First-principles data

[PET-MAD-S 1.6 (machine-learned potential)] GePb₃S₃Se (space group R3m, No. 160): lowest zone-center optical phonon frequency (negative if imaginary) = -80.19 cm^-1
[PBEsol] Mo₂W (space group Fmmm, No. 69): B0 = 295 GPa